Simulation summary

Formula	Symmetry	Functional	Remark	Result
hexagonal Al₃NiY₃Ge₂	P-62m	optB86b-vdW	doubtful: it includes the strain energy of another functional's geometry	formation energy -0.80 eV/atom
tetragonal Sn₄Al₄Au₈SrBa₃	I4mm	SOGGA11	doubtful	density of states within about 0.4 eV of the Fermi level 0.453 states/eV per atom